First-principles data

non-crystalline SiO₂ with 4.1 surface OH per nm², reaction O-H* + O-Zr(NMe2)3* → (O)2Zr(NMe2)2* + HNMe2 (later ligand exchange; following O-H* + Zr(NMe2)4 → O-Zr(NMe2)3* + HNMe2; the grafted Zr is bonded to one O of the surface), 1.45 nm² supercell
functional: HSE06-D3(BJ)//r²SCAN+rVV10
remark: r2SCAN+rVV10 missed its lab check on barriers; may be largely strain; one patch of a glass that a learned potential made
activation barrier: 0.16 eV

Si(100)-(2×1) passivated with one H per dimer atom (two per dimer), etch step H2O2(g) → H2O (near the surface, with no covalent bond to it) + O (on its neighbour Si and the site's own Si), with the surface's Si-Si (the named bond) parted (the first reaction of H2O2 near the Si-Si back bond of (*Si)2Si(OH)2; once the site has reacted with 1 H2O), 1.18 nm² supercell
functional: HSE06-D3(BJ)//r²SCAN+rVV10
remark: r2SCAN+rVV10 missed its lab check on barriers; another bond may react more easily
activation barrier (from the adsorbed state): 1.05 eV
transition-state energy (relative to the separated reactants): 0.49 eV
reverse barrier: 6.11 eV